First-principles data

B2GP-PLYP-D3(BJ)//ωB97X-D3(BJ) predicts that gaseous Se(NH2)(NEt2) (name: amido(diethylamido)selenium) (remark: not checked against measurements; the ion is at best metastable) has an IE_ad of 7.18 eV, an electron affinity (adiabatic) of -0.06 eV and a VDE (anion) of 1.42 eV.